Simulation summary

Task: estimate the r²SCAN+rVV10 result for Li$_{2}$CeYTe$_{4}$ (lithium cerium yttrium telluride) in P2/m, #10.
Answer: electron mass (at 6° from c) 0.48 m_e, electron mass (along b) 0.52 m_e and electron mass (at 6° from the normal to the bc plane) 0.58 m_e

Q: What does r2SCAN give for SrMg$_{2}$TcN$_{4}$ (strontium magnesium technetium nitride) in Pmn2$_{1}$, #31?
A: The electron mass (along b) is 1.6 m_e, the electron mass (along c) is 2.2 m_e and the electron mass (along a) is 13 m_e.

Q: What does r2SCAN give for SrAlO(BO$_{3}$) in Pccn, #56?
A: The electron mass (along c) is 0.42 m_e, the electron mass (along a) is 0.56 m_e and the electron mass (along b) is 0.60 m_e.

Q: What does r2SCAN give for BaAlNpO$_{6}$ (barium aluminum neptunium oxide) in P312, #149?
A: The electron mass (in the ab plane) is 28 m_e and the electron mass (along c) is 17 m_e.

Task: estimate the r²SCAN+rVV10 result for AuTeBr$_{8}$ in P-1, #2.
Answer: electron mass (at 5° from a) 0.74 m_e, electron mass (at 24° from b) 2.0 m_e and electron mass (at 21° from [01−1]) 16 m_e

Task: estimate the r²SCAN+rVV10 result for (NH4)2SiF6 in P63mc.
Answer: electron mass (in the ab plane) 0.56 m_e and electron mass (along c) 0.53 m_e

Task: estimate the r2SCAN result for Ga$_{2}$Sn$_{2}$S$_{5}$ (gallium tin sulfide) in Pna2$_{1}$, #33.
Answer: electron mass (along b) 0.37 m_e, electron mass (along c) 0.49 m_e and electron mass (along a) 3.0 m_e

Q: What does r2SCAN give for CaEu$_{3}$Nb$_{2}$O$_{9}$ (calcium europium niobium oxide) in P-3m1, #164?
A: The electron mass (in the ab plane) is 0.88 m_e and the electron mass (along c) is 1.3 m_e.

Q: What does r²SCAN+rVV10 give for C$_{14}$H$_{20}$CoSi$_{2}$ in P2$_{1}$, #4?
A: The electron mass (along a) is 2.8 m_e and the electron mass (along b) is 4.3 m_e.

Q: What does r²SCAN+rVV10 give for C$_{6}$H$_{12}$CuN$_{6}$O$_{10}$ in P-1, #2?
A: The electron mass (at 6° from a) is 31 m_e.

Q: What does r2SCAN give for AlTiTaO$_{6}$ (aluminum titanium tantalum oxide) in P4$_{2}$nm, #102?
A: The electron mass (in the ab plane) is 2.6 m_e and the electron mass (along c) is 0.95 m_e.

Q: What does r²SCAN+rVV10 give for C$_{24}$H$_{34}$N$_{2}$O$_{12}$ in P-1, #2?
A: The electron mass (at 8° from [110]) is 8.7 m_e and the electron mass (at 8° from [1−10]) is 33 m_e.